Calculated properties

When the (010) surface of AlBN2 (Pmc21) (20.1 Å film) is calculated with r²SCAN, the mean distance to the nearest neighbour is 1.657 Å, the distance between the film's outermost nuclei is 18.14 Å and the shortest distance between two atoms is 1.557 Å.
When the (010) surface of WPtNi (Imm2) (7.5 Å film) is calculated with GGA-PBEsol, the mean distance to the nearest neighbour is 2.569 Å, the distance between the film's outermost nuclei is 5.626 Å and the shortest distance between two atoms is 2.553 Å.
We ran GGA-PBE on the (112̄0) surface plane of In₄AlAs₂Sb₃ (R3m) (6.8 Å film) and found that its mean distance to the nearest neighbour is 2.698 Å, its distance between the film's outermost nuclei is 5.281 Å and its shortest distance between two atoms is 2.649 Å.
When the (001) surface plane of orthorhombic dicalcium stannide (9.6 Å film) is calculated with GGA-PBE, the mean distance to the nearest neighbour is 3.200 Å, the distance between the film's outermost nuclei is 8.719 Å and the shortest distance between two atoms is 3.114 Å.